GGA-PBEsol run on single fluorine atom on the (111) face of rhodium finished: distance to the nearest Rh atom (at its lowest site) = 2.22 Å, height above the clean surface's outermost atom (at its lowest site) = 1.59 Å, Bader charge (at its lowest site) = -0.60 e, magnitude of its Hirshfeld spin moment (at its lowest site) = 0.00 μB